Calculated properties

BaCuBi (P63/mmc); HSE06; formation energy per atom: -0.73 eV/atom
Cr4Cu2Te3Se3 (P31m, no. 157); r²SCAN+rVV10; maximum local magnetic moment: 3.61 Bohr magnetons; saturation magnetization: 0.68 T; abs(P(EF)): 100 %; FM stabilisation energy against the most favourable competing order: 26 meV per magnetic atom